Calculated properties

According to DFT (PBEsol), a neutral missing Cd atom (v_Cd) in Cs₂Cd₂SPo₂ in C2/m, No. 12 (28 atoms/cell) (remark: doubtful: the moment doesn't fit the electron count, so bands are partly filled on this k-mesh) has a net μ_spin per cell of 0.645 Bohr magnetons and a largest on-site spin moment of 0.124 Bohr magnetons.